Computed values

Compound	Case	Method	Remark	Mean phonon relaxation rate due to defect scattering at 0.5 THz [ns⁻¹]	Mean phonon relaxation rate due to defect scattering at 1 THz [ns⁻¹]
zinc oxide (ZnO)	Co on the Zn site, neutral defect with 3 unpaired electrons, concentration 1 × 10²⁰ cm⁻³	r2SCAN + T-matrix and Boltzmann transport	this method missed its lab check; leaves out scattering by the defect's spin or reorientation; the change in the bonds probably reaches beyond the atoms calculated; the longest shear waves are probably too slow	0.0015	0.019